Simulation summary

Task: estimate the r²SCAN molecular dynamics result for the recoil ejection of CuH from the surface of initially adsorbate-free Cu(110) slab with H added at an areal density of 1.4 nm⁻² (CuH incl. shared ligands, outward surface-normal recoil of 4.787 eV (one trajectory), 7 Cu-Cu and 2 H-Cu surface bonds, Cu 0.51 Å below the top atom, 0.72 nm² cell, 0 K).
Answer: restoring force on CuH at 13.99 fs 1.47 eV/Å, restoring force on CuH at 29.39 fs 1.65 eV/Å, restoring force on CuH at 44.79 fs 1.71 eV/Å, restoring force on CuH at 64.16 fs 1.47 eV/Å, restoring force on CuH at 88.36 fs 1.01 eV/Å and restoring force on CuH at 115.86 fs 0.73 eV/Å